DFT results

## YZrCu2Ga2 intermetallic (P-6m2, No. 187)
PET-OMat-S (machine-learned potential) results
elastic constant C44: 53.37 GPa
ν (Hill average): 0.255
longitudinal wave velocity of the polycrystalline aggregate: 4.960 km s⁻¹
S-wave velocity of the polycrystalline material: 2.846 km s⁻¹
Debye temperature from elastic constants: 358.2 K

## ordered Zn0.25Hg0.75S (P63mc, No. 186)
MACE-MPA-0 (machine-learned potential) results
elastic constant C44: 14.90 GPa
highest Γ-point phonon frequency of the simulation cell: 280.0 cm⁻¹
energy relative to the composition-weighted average of ZnS and HgS in their P63mc forms: 8.873 meV/atom
ν (Hill average): 0.349
longitudinal wave velocity of the polycrystalline aggregate: 3.366 km s⁻¹
S-wave velocity of the polycrystalline material: 1.620 km s⁻¹

## Co2AgCu intermetallic (P3m1, No. 156)
SevenNet-l3i5 (machine-learned potential) results
elastic constant C44: 33.33 GPa
ν (Hill average): 0.367

## Cd4S4SeZn (R3m, No. 160)
Stillinger-Weber (force field) results
elastic constant C44: 37.01 GPa
ν (Hill average): 0.240
longitudinal wave velocity of the polycrystalline aggregate: 4.894 km s⁻¹
S-wave velocity of the polycrystalline material: 2.862 km s⁻¹
Debye temperature from elastic constants: 325.7 K